Task: estimate the r²SCAN result for the (110) surface of tetragonal Mn1 Ru2 Ta3 [P4/mmm] (film thickness 8.6 Å).
Answer: surface energy 2.65 J/m2

Q: What does HSE give for the (10-10) surface of hexagonal Co1 Ge1 W1 [P-62m] (film thickness 5.2 Å) (remark: doubtful: it includes the strain energy of another functional's geometry)?
A: The surface energy is 2.07 J/m2.

Task: estimate the PET-OMat-S (machine-learned potential) result for the (001) surface of Pt6Cu5Sb [Immm] (5.9 Å film).
Answer: surface energy 1.86 J/m2

Q: What does BEEF-vdW give for the (001) surface of B19 VPt (film thickness 14.2 Å) (remark: doubtful: it includes the strain energy of another functional's geometry)?
A: The surface energy is 1.95 J/m2.

Task: estimate the GGA-PBEsol result for the (001) surface of orthorhombic Ir1 P1 Te1 [Pbca] (film thickness 6.1 Å).
Answer: surface energy 0.83 J/m2

Q: What does HSE give for the (11-20) surface of rhombohedral Cd1 Pb4 S1 Te4 [R-3m] (film thickness 8.8 Å)?
A: The surface energy is 0.15 J/m2.

Q: What does WC give for the (11-20) surface of Y2TeS [R3m] (9.9 Å film) (remark: doubtful: it includes the strain energy of another functional's geometry)?
A: The surface energy is 1.09 J/m2.

Q: What does r²SCAN give for the (100) surface of tetragonal Ag1 Cu1 Zn2 [I-4m2] (film thickness 5.6 Å)?
A: The surface energy is 1.24 J/m2.

Task: estimate the GGA-PBEsol result for the (001) surface of cubic O1 Zn2 Zr3 [P4132] (film thickness 7.2 Å).
Answer: surface energy 1.92 J/m2

Task: estimate the MACE-MPA-0 (machine-learned potential) result for the (100) surface of monoclinic Ba1 Te4 U1 [C2/m] (film thickness 12.3 Å).
Answer: surface energy 0.35 J/m2

Q: What does PET-OMat-S (machine-learned potential) give for the (110) surface of tetragonal Ni1 Pt1 W1 [I4mm] (film thickness 7.7 Å)?
A: The surface energy is 2.52 J/m2.

Q: What does HSE give for the (010) surface of monoclinic Br2 O2 Pb4 S1 [C2/m] (film thickness 6.1 Å)?
A: The surface energy is 0.39 J/m2.

Q: What does GGA-PBEsol give for the (100) surface of ThAsS [P4/nmm] (9.9 Å film)?
A: The surface energy is 1.21 J/m2.

Task: estimate the r²SCAN result for the (010) surface of orthorhombic Ni2 P3 V4 [Amm2] (film thickness 5.2 Å) (remark: doubtful).
Answer: surface energy 2.04 J/m2

Q: What does r2SCAN+SOC give for the (110) surface of tetragonal Au8 Ir1 [I4/mmm] (film thickness 12.2 Å) (remark: doubtful: it includes the strain energy of another functional's geometry)?
A: The surface energy is 1.13 J/m2.

Q: What does LDA give for the (11-20) surface of trigonal Au1 Ni1 Pd1 Sn2 [P3m1] (film thickness 8.7 Å) (remark: doubtful: it includes the strain energy of another functional's geometry)?
A: The surface energy is 1.28 J/m2.